GaGeSbTe4 in R3m, rhombohedral, two-dimensional (2D) nanosheet, 1 layer by DFT (LDA) (remark: doubtful) -> density of electronic states g(E) within roughly 0.2 eV on either side of the Fermi level 0.650 states/eV per atom
Hf5Sc in P-62m, hexagonal by DFT-PBEsol -> density of electronic states g(E) within roughly 0.2 eV on either side of the Fermi level 0.659 states/eV per atom
BaSi, (100) film, about 8 Å thick, with Ca for the outermost Ba by DFT-PBE -> density of electronic states g(E) within roughly 0.2 eV on either side of the Fermi level 0.672 states/eV per atom
bcc Fe in Im-3m, cubic, (0 0 1) surface plane, 8.4 Å film by AM05 -> density of electronic states g(E) within roughly 0.2 eV on either side of the Fermi level 1.311 states/eV per atom, near-EF spin polarization -32.67 %, maximum local spin moment 3.091 Bohr magnetons
Li3Ga2 in R-3m, (0001) surface, 9.2 Å film by DFT-PBE -> density of electronic states g(E) within roughly 0.2 eV on either side of the Fermi level 0.467 states/eV per atom
Li2GaPTe in P4/mmm, (110) surface, 5.0 Å film by r²SCAN+D3(BJ) (remark: doubtful) -> density of electronic states g(E) within roughly 0.2 eV on either side of the Fermi level 0.479 states/eV per atom
Pd2Si in P-62m, hexagonal, (10-10) surface plane, 16.8 Å film by revPBE -> density of electronic states g(E) within roughly 0.2 eV on either side of the Fermi level 0.229 states/eV per atom
Ti2S2Se in P-3m1, sheet, 1 layer by DFT (LDA) (remark: doubtful) -> density of electronic states g(E) within roughly 0.2 eV on either side of the Fermi level 0.694 states/eV per atom
NiAs-type CrSb in P63/mmc, hexagonal, (10-10) surface plane, 13.7 Å film by DFT-PBE -> density of electronic states g(E) within roughly 0.2 eV on either side of the Fermi level 0.465 states/eV per atom, near-EF spin polarization 44.01 %, maximum local spin moment 3.516 Bohr magnetons
SiZr2 in I4/mcm, tetragonal by DFT-PBE -> density of electronic states g(E) within roughly 0.2 eV on either side of the Fermi level 0.501 states/eV per atom
N3TiZr2 in I4/mmm, tetragonal by DFT-PBE -> density of electronic states g(E) within roughly 0.2 eV on either side of the Fermi level 0.380 states/eV per atom
BFe in Pnma, orthorhombic, (0 0 1) surface plane, 7.9 Å film by DFT (LDA) (remark: doubtful) -> density of electronic states g(E) within roughly 0.2 eV on either side of the Fermi level 0.705 states/eV per atom
As2BaCoFe in I-4m2, tetragonal, (1 0 0) surface plane, 3.9 Å film by optB86b-vdW (remark: doubtful) -> density of electronic states g(E) within roughly 0.2 eV on either side of the Fermi level 1.632 states/eV per atom
CoMo3Ru3 in R3m, rhombohedral, (11-20) surface plane, 6.7 Å film by DFT (LDA) -> density of electronic states g(E) within roughly 0.2 eV on either side of the Fermi level 1.214 states/eV per atom, near-EF spin polarization -5.08 %, maximum local spin moment 0.736 Bohr magnetons
Ge2Si2TiW in F222, orthorhombic, (1 1 0) surface plane, 8.2 Å film by DFT (LDA) -> density of electronic states g(E) within roughly 0.2 eV on either side of the Fermi level 0.584 states/eV per atom
Pt2Si3 in P63/mmc, hexagonal, (11-20) surface plane, 5.9 Å film by DFT-PBE (remark: doubtful) -> density of electronic states g(E) within roughly 0.2 eV on either side of the Fermi level 0.371 states/eV per atom
Ni3AgZn4 in Cmmm, (010) surface, 12.0 Å film by DFT-PBE -> density of electronic states g(E) within roughly 0.2 eV on either side of the Fermi level 0.426 states/eV per atom
MnFe2Ni3 in P2/m, (001) surface, 12.2 Å film by DFT-PBEsol -> density of electronic states g(E) within roughly 0.2 eV on either side of the Fermi level 0.954 states/eV per atom, near-EF spin polarization -16.22 %, maximum local spin moment 2.858 Bohr magnetons
AuCd3 in Pm-3m, cubic, (1 1 1) surface plane, 4.9 Å film by revPBE (remark: doubtful) -> density of electronic states g(E) within roughly 0.2 eV on either side of the Fermi level 0.508 states/eV per atom
Ag2CuSn in Pmn21, orthorhombic, (1 0 0) surface plane, 9.2 Å film by DFT-PBE -> density of electronic states g(E) within roughly 0.2 eV on either side of the Fermi level 0.234 states/eV per atom
MoCoSi in F-43m by DFT-PBE -> density of electronic states g(E) within roughly 0.2 eV on either side of the Fermi level 1.264 states/eV per atom, mean magnitude of the group velocity on the Fermi surface 1.809 10⁵ m/s, near-EF spin polarization 52.57 %, maximum local spin moment 0.444 Bohr magnetons
L12 MnPt3 in Pm-3m, (111) surface, 8.9 Å film by r²SCAN+rVV10 (remark: doubtful) -> density of electronic states g(E) within roughly 0.2 eV on either side of the Fermi level 0.826 states/eV per atom
Co2C in Pnnm by DFT-r2SCAN -> density of electronic states g(E) within roughly 0.2 eV on either side of the Fermi level 0.882 states/eV per atom
C3Nb2Ta in I4/mmm, tetragonal, (0 0 1) surface plane, 6.7 Å film by DFT (LDA) -> density of electronic states g(E) within roughly 0.2 eV on either side of the Fermi level 0.393 states/eV per atom